| compound | symmetry | case | method | remark | result |
|---|---|---|---|---|---|
| Os (osmium) | P63/mmc, #194 | substrate-free layer, 1.78 nm thick, parallel to the (11-20) plane, 13-layer slab | r2SCAN | the relaxation wasn't fully converged; magnetic here, unlike the bulk, perhaps spuriously; functionals differ widely on its moments | highest atom-resolved magnetic moment 0.54 Bohr magnetons; lowest site magnetic moment (largest moment taken as positive) -0.01 Bohr magnetons; sum of local magnetic moments per 26-atom cell 2.46 Bohr magnetons |
| CoAl (cobalt aluminide) | Pm-3m, #221 | freestanding 0.46-nm-diameter nanowire oriented along the [110] direction, wire stoichiometry Al3Co3, 6 atoms in the 1D unit cell | PBEsol | partly reconstructed from the ideal cut | highest atom-resolved magnetic moment 1.59 Bohr magnetons; lowest site magnetic moment (largest moment taken as positive) -0.03 Bohr magnetons; sum of local magnetic moments per 6-atom cell 3.03 Bohr magnetons |
| TiSi2 (titanium disilicide) | Fddd, #70 | freestanding 0.56-nm-diameter nanowire oriented along the [001] direction, a < b < c setting, 15 atoms per wire unit cell, composition Ti5Si10 | PBEsol on rescaled r2SCAN geometries | partly reconstructed from the ideal cut | highest atom-resolved magnetic moment 0.27 Bohr magnetons; lowest site magnetic moment (largest moment taken as positive) -0.04 Bohr magnetons; sum of local magnetic moments per 15-atom cell 0.31 Bohr magnetons |
| Ru (ruthenium) | P63/mmc, #194 | freestanding 0.64-nm-diameter nanowire oriented along the [0001] direction, periodic cell containing 10 atoms | PBEsol on rescaled r2SCAN geometries | - | highest atom-resolved magnetic moment 0.96 Bohr magnetons; lowest site magnetic moment (largest moment taken as positive) -0.68 Bohr magnetons; sum of local magnetic moments per 10-atom cell 1.29 Bohr magnetons |
| Ir | Fm-3m | free-standing 1.24 nm diameter [110] nanowire, 23 atoms per repeat | PBEsol on rescaled r2SCAN geometries | functionals differ widely on its moments; its moments gain little, and may vanish with more k-points | highest atom-resolved magnetic moment 0.00 Bohr magnetons |
| Rh (rhodium metal) | Fm-3m, #225 | freestanding 1.21-nm-diameter nanowire oriented along the [100] direction, periodic cell containing 32 atoms | RPBE on rescaled r2SCAN geometries | functionals differ widely on its moments | highest atom-resolved magnetic moment 0.00 Bohr magnetons |
| Mo (molybdenum) | Im-3m, #229 | substrate-free layer, 0.16 nm thick, parallel to the (100) plane, 1-atom-thick layer | r2SCAN | the relaxation wasn't fully converged; magnetic here, unlike the bulk, perhaps spuriously | highest atom-resolved magnetic moment 3.61 Bohr magnetons; sum of local magnetic moments per 1-atom cell 3.61 Bohr magnetons |
| WC | P-6m2 | free-standing 1.26 nm thick (10-10) film, 10 atomic layers, unlike faces with the top one C-terminated | PBEsol on rescaled r2SCAN geometries | functionals differ widely on its moments | highest atom-resolved magnetic moment 0.00 Bohr magnetons |
| Co (cobalt) | P63/mmc, #194 | (0001) cleavage through a layer of substitutional Sc on Co sites, 1 Sc per 4 primitive in-plane unit cells (planar density 4.78 × 10¹⁴ cm⁻²), electrically neutral cell, fracture plane between layers initially 1.98 Å apart | PBEsol | - | largest site magnetic moment with the two halves pulled rigidly apart by 0.25 Å 1.67 Bohr magnetons; largest site magnetic moment with the two halves pulled rigidly apart by 0.45 Å 1.72 Bohr magnetons; largest site magnetic moment with the two halves pulled rigidly apart by 0.56 Å 1.74 Bohr magnetons; largest site magnetic moment with the two halves pulled rigidly apart by 0.65 Å 1.76 Bohr magnetons; largest site magnetic moment with the two halves pulled rigidly apart by 0.9 Å 1.78 Bohr magnetons; largest site magnetic moment with the two halves pulled rigidly apart by 1.4 Å 1.80 Bohr magnetons |
| Pt | Fm-3m | free-standing 0.74 nm diameter [110] nanowire, 8 atoms per repeat | r2SCAN on rescaled PBEsol geometries | functionals differ widely on its moments; another spin state competes | highest atom-resolved magnetic moment 0.74 Bohr magnetons; lowest site magnetic moment (largest moment taken as positive) 0.34 Bohr magnetons; sum of local magnetic moments per 8-atom cell 3.43 Bohr magnetons |
| Si (silicon) | Fd-3m, #227 | (100) cleavage through a layer of substitutional In on Si sites, 1 In per 4 primitive in-plane unit cells (planar density 1.69 × 10¹⁴ cm⁻²), electrically neutral cell, fracture plane between layers initially 1.36 Å apart | r2SCAN | - | max. atomic magnetic moment (rigid cleavage, fully separated) 0.19 Bohr magnetons |
| RuAl (ruthenium aluminide) | Pm-3m, #221 | substrate-free layer, 1.05 nm thick, parallel to the (110) plane, slab of 5 atomic layers, ordered Cl adlayer (7.9 atoms/nm²) on the top surface | RPBE on rescaled r2SCAN geometries | functionals differ widely on its moments | highest atom-resolved magnetic moment 0.00 Bohr magnetons |
| MoP (molybdenum phosphide) | P-6m2, #187 | substrate-free layer, 1.11 nm thick, parallel to the (0001) plane, 7-atomic-layer slab, Mo termination on both surfaces, ordered F overlayer adsorbed on the upper one at a coverage of 5.5 atoms/nm² | r2SCAN | magnetic here, unlike the bulk, perhaps spuriously; functionals differ widely on its moments | highest atom-resolved magnetic moment 0.42 Bohr magnetons; lowest site magnetic moment (largest moment taken as positive) -0.02 Bohr magnetons; sum of local magnetic moments per 15-atom cell 0.60 Bohr magnetons |
| MoSi2 (molybdenum disilicide) | I4/mmm, #139 | freestanding 0.95-nm-diameter nanowire oriented along the [110] direction, wire stoichiometry Mo8Si16, 24 atoms in the 1D unit cell | RPBE on rescaled r2SCAN geometries | partly reconstructed from the ideal cut; functionals differ widely on its moments | highest atom-resolved magnetic moment 0.00 Bohr magnetons |
| PtSi | Pnma | free-standing 0.46 nm diameter [010] nanowire, 4 atoms per repeat, as Pt2Si2 | r2SCAN | the relaxation wasn't fully converged; magnetic here, unlike the bulk, perhaps spuriously; functionals differ widely on its moments; its moments gain little, and may vanish with more k-points | highest atom-resolved magnetic moment 0.21 Bohr magnetons; lowest site magnetic moment (largest moment taken as positive) 0.15 Bohr magnetons; sum of local magnetic moments per 4-atom cell 0.72 Bohr magnetons |
| TaP (tantalum phosphide) | I41md, #109 | freestanding 0.41-nm-diameter nanowire oriented along the [110] direction, wire stoichiometry Ta2P2, 4 atoms in the 1D unit cell | RPBE on rescaled r2SCAN geometries | - | highest atom-resolved magnetic moment 0.67 Bohr magnetons; lowest site magnetic moment (largest moment taken as positive) -0.66 Bohr magnetons; sum of local magnetic moments per 4-atom cell 0.01 Bohr magnetons |